First-principles data

PET-OMat-S (machine-learned potential) gives the (010) face of monoclinic ordered In$_{0.5}$Al$_{0.5}$N (Cm, #8) (6.6 Å film) an E$_{surf}$ of 1.5 J m⁻². r2SCAN gives the (110) face of tetragonal Cr$_2$In (I4/mmm, #139) (8.5 Å film) an E$_{surf}$ of 1.4 J m⁻². PET-OMAD-S (machine-learned potential) predicts that the (100) face of laurionite-type HPbOBr (10.9 Å film) has an E$_{surf}$ of 0.3 J m⁻². optB86b-vdW gives the (001) surface of B20 CoSi (P213) (11.1 Å film) (remark: doubtful: it includes the strain energy of another functional's geometry) an E$_{surf}$ of 2.3 J m⁻². r2SCAN gives the (001) surface of TiAu2 (I4/mmm) (12.7 Å film) (remark: doubtful: it includes the strain energy of another functional's geometry) an E$_{surf}$ of 1.8 J m⁻². PW91 predicts that the (11$\bar{2}$0) face of rhombohedral TiAl$_4$ (R$\bar{3}$m, #166) (8.8 Å film) (remark: doubtful: it includes the strain energy of another functional's geometry) has an E$_{surf}$ of 1.2 J m⁻². PET-OMAD-S (machine-learned potential) gives the (100) face of orthorhombic LiC (Immm, #71) (7.3 Å film) an E$_{surf}$ of 0.5 J m⁻². r2SCAN predicts that the (11$\bar{2}$0) face of rhombohedral Hf$_3$NbC$_4$ (R$\bar{3}$m, #166) (4.9 Å film) (remark: doubtful: it includes the strain energy of another functional's geometry) has an E$_{surf}$ of 3.8 J m⁻². SevenNet-0 (machine-learned potential) gives the (010) face of orthorhombic CoNiGeSi (Pmc2$_1$, #26) (17.5 Å film) an E$_{surf}$ of 1.7 J m⁻². PBE gives the (001) face of monoclinic HfWO$_4$ (P2$_1$/c, #14) (7.7 Å film) (remark: doubtful: it includes the strain energy of another functional's geometry) an E$_{surf}$ of 1.2 J m⁻². PBEsol predicts that the (001) face of orthorhombic FeB (Pnma, #62) (7.9 Å film) has an E$_{surf}$ of 3.3 J m⁻². SevenNet-l3i5 (machine-learned potential) predicts that the (110) face of orthorhombic CoPd$_2$Ni (Pmm2, #25) (8.5 Å film) has an E$_{surf}$ of 1.3 J m⁻². PBEsol gives the (111) face of cubic Cu$_2$O (Pn$\bar{3}$m, #224) (9.8 Å film) an E$_{surf}$ of 0.9 J m⁻². PBEsol+D3(BJ) gives the (010) face of orthorhombic InAl$_2$As$_3$ (Imm2, #44) (18.7 Å film) (remark: doubtful: it includes the strain energy of another functional's geometry) an E$_{surf}$ of 1.0 J m⁻². PBEsol predicts that the (110) face of tetragonal Nb$_2$Cr$_2$CN (P4mm, #99) (8.6 Å film) has an E$_{surf}$ of 2.2 J m⁻². PET-OMat-S (machine-learned potential) gives the (11$\bar{2}$0) face of rhombohedral La$_2$CoNi (R3m, #160) (4.0 Å film) (remark: doubtful: the cell's symmetry or starting geometry may have kept it from a lower structure) an E$_{surf}$ of 0.9 J m⁻². PBEsol gives the (100) face of rutile-type RuO$_2$ (4.5 Å film) an E$_{surf}$ of 1.7 J m⁻². LDA gives the (111) face of fcc Cu (16.5 Å film) (remark: doubtful: it includes the strain energy of another functional's geometry) an E$_{surf}$ of 1.7 J m⁻². Experiment gives Cu (Fm-3m) a mean surface energy of 1.67 J/m². PBEsol gives the (10$\bar{1}$0) face of L11 NiCu (5.7 Å film) an E$_{surf}$ of 2.4 J m⁻². EAM (force field) gives the (111) face of cubic Ag (Fm$\bar{3}$m, #225) (9.4 Å film) an E$_{surf}$ of 0.6 J m⁻². Experiment gives Ag (Fm-3m) a mean surface energy of 1.14 J/m². revPBE predicts that the (010) face of orthorhombic ordered TiSi$_{0.5}$Ge$_{0.5}$ (Cmmm, #65) (8.6 Å film) (remark: doubtful: it includes the strain energy of another functional's geometry) has an E$_{surf}$ of 0.8 J m⁻². LDA predicts that the (11-20) surface of wurtzite InSb (P63mc) (4.7 Å film) (remark: doubtful: it includes the strain energy of another functional's geometry) has an E$_{surf}$ of 0.4 J m⁻². r2SCAN predicts that the (10-10) surface of SrCu4As2 (R-3m) (4.9 Å film) (remark: doubtful: it includes the strain energy of another functional's geometry) has an E$_{surf}$ of 1.1 J m⁻². LDA gives the (110) face of cubic Cs$_2$MoTlF$_6$ (Fm$\bar{3}$m, #225) (13.5 Å film) (remark: doubtful: it includes the strain energy of another functional's geometry) an E$_{surf}$ of 0.3 J m⁻². PBEsol predicts that the (11$\bar{2}$0) face of rhombohedral GeSiCSn (R3m, #160) (3.7 Å film) has an E$_{surf}$ of 0.9 J m⁻². LDA predicts that the (110) face of tetragonal CoRh (P4/mmm, #123) (3.8 Å film) (remark: doubtful: it includes the strain energy of another functional's geometry) has an E$_{surf}$ of 3.2 J m⁻². PET-OMAD-S (machine-learned potential) gives the (110) face of zinc-blende InP (22.9 Å film) an E$_{surf}$ of 0.7 J m⁻². Experiment gives the (110) surface of InP (F-43m) a surface energy of 0.86 J/m² (single crystal, (110) face, indentation bend fracture). PET-OMat-S (machine-learned potential) predicts that the (100) face of monoclinic Fe$_3$Ni$_2$ (C2/m, #12) (5.8 Å film) has an E$_{surf}$ of 2.2 J m⁻². PBEsol predicts that the (001) surface of PdSi (P4/nmm) (10.1 Å film) (remark: doubtful: it includes the strain energy of another functional's geometry) has an E$_{surf}$ of 1.2 J m⁻². SevenNet-l3i5 (machine-learned potential) gives the (111) face of alpha-W (7.4 Å film) an E$_{surf}$ of 4.8 J m⁻². When W (Im-3m) is measured, the mean surface energy is 2.9 J/m² (crystal-vapour). PET-OMat-S (machine-learned potential) gives the (11$\bar{2}$0) face of rhombohedral ordered AlP$_{0.5}$As$_{0.5}$ (R3m, #160) (9.9 Å film) an E$_{surf}$ of 0.8 J m⁻². PBEsol gives the (001) face of orthorhombic W$_2$MoSi$_6$ (C222, #21) (13.3 Å film) (remark: doubtful: it includes the strain energy of another functional's geometry) an E$_{surf}$ of 2.3 J m⁻².